First-principles data

HfPdNiAl in P-6m2, neutral Ni-on-Hf antisite (14-fold site), 32-atom cell
functional: HSE06
near-Fermi-level density of states (DOS, window half-width ≈ 0.4 eV): 0.430 states/eV per atom